First-principles data

Formula	Case	Theory	Remark	Formation energy E_f for μ = ½E(isolated O2) [eV]
InGaZnO4	neutral O vacancy (on the site with bonds of Zn 1.98, In 2.15, In 2.17, In 2.17 Å), ordered crystalline, charge 0	HSE06 hybrid DFT	this method missed its lab check	4.17